Calculated properties

r²SCAN+rVV10 on r²SCAN geometries run on rearranged NH2/NH-functionalized a-Si3N4 surface, one impact of a neutral 50 eV Ar atom, incident along the normal, on a line that passes 1.12 Å from N 4.2 Å below the top and 0.41 Å from Si 5.2 Å below the top, slab at 0 K, at the moment of the greatest force on the projectile (remark: not checked against measurements; one trajectory, not a mean; a learned potential made the glass) finished: potential energy V (zero for the slab at rest with the projectile far away) = 19.91 eV
RPBE on r²SCAN geometries run on 1L-MoS2, one impact of a neutral 25 eV H atom, incident along the normal, aimed at a point 0.1 Å from the highest Mo atom, on a line that passes 1.77 Å from S at the top and 1.80 Å from S at the top, slab at 0 K, at the moment of the greatest force on the projectile (remark: not checked against measurements; one trajectory, not a mean) finished: potential energy V (zero for the slab at rest with the projectile far away) = 24.77 eV
RPBE on r²SCAN geometries run on pristine copper (111) surface, one impact of a neutral 25 eV Ar atom, incident along the normal, on a line that passes 1.39 Å from Cu at the top and 1.43 Å from Cu at the top, slab at 0 K, at the moment of the greatest force on the projectile (remark: not checked against measurements; one trajectory, not a mean) finished: potential energy V (zero for the slab at rest with the projectile far away) = 14.57 eV
r2SCAN run on amorphous SiO2 with 1.4 free OH groups per nm², one impact of a neutral 50 eV Ar atom, incident at 75° from the normal, on a line that passes 1.57 Å from O 0.6 Å below the top and 1.87 Å from O 0.4 Å below the top, slab at 0 K, at the moment of the greatest force on the projectile (remark: not checked against measurements; one trajectory, not a mean; a learned potential made the glass) finished: potential energy V (zero for the slab at rest with the projectile far away) = 5.33 eV
r2SCAN run on pristine tungsten (110) surface, one impact of a neutral 15 eV Ar atom, incident along the normal, aimed at a point 0.1 Å from the middle of the widest gap between the top atoms, on a line that passes 1.57 Å from W at the top and 1.73 Å from W at the top, slab at 0 K, at the moment of the greatest force on the projectile (remark: not checked against measurements; one trajectory, not a mean) finished: potential energy V (zero for the slab at rest with the projectile far away) = 12.20 eV
PBEsol on r²SCAN geometries run on (0001)-oriented graphite, one impact of a neutral 14 eV Ar atom, incident at 45° from the normal, on a line that passes 1.26 Å from C at the top and 0.43 Å from C at the top, slab at 0 K, at the moment of the greatest force on the projectile (remark: not checked against measurements; one trajectory, not a mean) finished: potential energy V (zero for the slab at rest with the projectile far away) = 4.04 eV
r2SCAN run on H-passivated 2×1 Si(100) surface with each dimer atom capped by a single H, one impact of a neutral 25 eV Ar atom, incident along the normal, on a line that passes 1.92 Å from Si 1.2 Å below the top and 0.14 Å from Si 2.5 Å below the top, slab at 0 K, at the moment of the greatest force on the projectile (remark: not checked against measurements; one trajectory, not a mean) finished: potential energy V (zero for the slab at rest with the projectile far away) = 13.77 eV
PBEsol on r²SCAN geometries run on Mo(110), with half a layer of O in threefold hollows (2×1), one impact of a neutral 25 eV Ar atom, incident along the normal, on a line that passes 0.72 Å from O 1.1 Å above the top and 0.97 Å from Mo 0.1 Å below the top, slab at 0 K, at the moment of the greatest force on the projectile (remark: not checked against measurements; one trajectory, not a mean) finished: potential energy V (zero for the slab at rest with the projectile far away) = 13.13 eV
RPBE on r²SCAN geometries run on bare Pt(111), one impact of a neutral 4 eV Xe atom, incident at 45° from the normal, on a line that passes 1.63 Å from Pt at the top and 1.95 Å from Pt at the top, slab at 0 K, at the moment of the greatest force on the projectile (remark: not checked against measurements; one trajectory, not a mean) finished: potential energy V (zero for the slab at rest with the projectile far away) = 2.41 eV
RPBE on r²SCAN geometries run on bare (-111)-oriented monoclinic HfO2 surface, one impact of a neutral 35 eV Ar atom, incident along the normal, aimed at a point 0.1 Å from the middle of the widest gap between the top atoms, on a line that passes 0.30 Å from O 2.0 Å below the top and 1.78 Å from Hf 1.5 Å below the top, slab at 0 K, at the moment of the greatest force on the projectile (remark: not checked against measurements; one trajectory, not a mean) finished: potential energy V (zero for the slab at rest with the projectile far away) = 18.34 eV